First-principles data

Q: What does HSE give for oxygen vacancy in low-density amorphous InGaZnO4 (5.24 g/cm³) (structure 1, 168 atoms per cell) (remark: a learned potential made the glass; not checked against measurements; the RPA puts such levels lower in energy)?
A: The depth of the thermodynamic transition level ε(+2/0) below the CBM, using the most stable site for each charge is 0.19 eV.